Ar at the Σ5 (001) twist grain boundary in bcc Mo, 0.99 nm² per solute atom / r2SCAN meta-GGA (remark: only its sign was checked against measurements) / Rice-Wang strengthening energy per solute atom (positive = strengthening, negative = embrittling), solute left at its as-cleaved site: -6.35 eV / change in work of separation per unit area (solute left in its as-cleaved position): -1.02 J m⁻²